First-principles data

(100)-oriented Si0.5Ge0.5 (2×1 reconstruction, starting termination of one H per dimer atom, subsequent HCl uptake of 4.9 nm⁻²), recoil ejection of GeH2 from the surface, kick along the outward normal to the group GeH2 as a whole, which has 1 Ge-Si and 1 Ge-Ge bonds to the surface and whose Ge lies 3.36 Å below the highest atom, 1.22 nm² cell at 0 K, one trajectory after a recoil of 5.831 eV / r2SCAN molecular dynamics / kinetic energy of the GeH2 along the normal (at 241.94 fs) 0.25 eV / kinetic energy of the GeH2 along the normal (at 303.91 fs) 0.22 eV / kinetic energy of the GeH2 along the normal (at 371.77 fs) 0.20 eV / kinetic energy of the GeH2 along the normal (at 445.34 fs) 0.18 eV / kinetic energy of the GeH2 along the normal (at 515.44 fs) 0.18 eV
gaseous SO2F2, name: sulfuryl fluoride / B2GP-PLYP-D3(BJ)//ωB97X-D3(BJ) / adiabatic electron affinity 1.27 eV
gaseous CoCp(CO)2, name: dicarbonyl(cyclopentadienyl)cobalt / ωB97M-V//ωB97X-D3(BJ) (remark: unsure, as CCSD(T) disagrees; the double hybrid and the other functionals disagree) / vertical ionization energy 7.36 eV
NH2/NH-terminated amorphous Si3N4 (4.3 NH2/nm², 4.3 NH/nm²), reaction Mo(PhEt)2 → Mo(PhEt)* + PhEt (Mo(PhEt)2 = bis(ethylbenzene)molybdenum) at a full inhibitor layer of butanal (bound by butanal → C4H8O*; 0.9 per nm²), 1.16 nm² supercell, gas pressure 10 Pa / transition-state theory on ωB97M-V//r2SCAN+rVV10 (remark: not checked against measurements; crowded by its periodic images; from a constrained structure, not a true saddle; its edge-sharing tetrahedra may be unusually reactive; one patch of a glass that a learned potential made; the separated products may be too high; the slab has a lower form; with estimated vibrations) / log10 of the net rate per site in s⁻¹, ignoring competing reactions (150 °C) -12.6 / log10 of the net rate per site in s⁻¹, ignoring competing reactions (250 °C) -9.4 / log10 of the net rate per site in s⁻¹, ignoring competing reactions (350 °C) -7.8
Au-In-Ga compound Au2InGa2 [P63/mmc], at the r2SCAN equilibrium geometry / DFT (PBEsol) / ballistic conductance per area (across the (0001) plane) 0.491 ×10¹⁵ S/m² / ballistic conductance per area (across the (10-10) plane) 0.682 ×10¹⁵ S/m² / ballistic conductance per area (across the (11-20) plane) 0.694 ×10¹⁵ S/m² / ballistic conductance per area (across the (10-11) plane) 0.672 ×10¹⁵ S/m²
the aqueous cleavage of the Si-O bond of Si(NH2)2(OH)-OSiH3 (a cluster model of silicon oxynitride) by HF with H3O⁺, 3 further explicit waters, etchant at 1 mol/L, its parts already together, associative path / PBE0-D3(BJ)/SMD//B3LYP-D4 (remark: this method missed its lab check; probably overstates the barrier, as another protonated group would leave first) / Gibbs energy barrier at 25 °C (largest rise from the reactants or any minimum reached first) 39.3 kJ/mol / log10 of the Eyring rate per bond in s⁻¹ (25 °C, 1 mol/L of preassociated etchant) 5.9
*PCH3 → *CH3 + *P on theta-CuAl2(001) (Al-terminated) / r2SCAN+rVV10//rev-vdW-DF2 (remark: not checked against measurements) / reaction energy (each species adsorbed separately) -0.37 eV
aqueous conversion of [Cr(HO2)(OH)(H2O)4]⁺ (octahedral, quartet, ligand bound by 1 O, protonated at O) to [Cr(O2)(H2O)4]⁺ (octahedral, quartet, ligand bound by 2 O), balanced by liquid water; ligand, in any protonation state: peroxide / ωB97M-V/SMD//B3LYP-D4 with no outer waters (remark: not checked against measurements) / standard Gibbs energy change at 25 °C 5.6 kJ/mol